Computed values

Task: estimate the PBEsol result for Ga5N4As (space group Imm2).
Answer: cell volume per atom 13.1 Å^3/atom